crystal & symmetry & system & method & remark & Zr-91 spin-dipolar hyperfine constant A$_{dip}$ (A∥ = A$_{iso}$ + 2A_dip) [MHz] \\
\hline
monoclinic ZrO$_{2}$ & P2$_{1}$/c & pair made of chlorine substituting for oxygen and scandium substituting for zirconium, charge -1, spin 1/2, on the O site with 3 Zr at a mean 2.09 Å, about C1 symmetry, nucleus: Zr with 7 O at 2.03 to 2.30 Å, 4.0 Å from the atom with the most spin & DD-PBE0 on HSE06 geometries & hardly checked against measurements for such a metal; the orbital term is left out, and may be large; the isotropic part lacks core polarization & 0.82 \\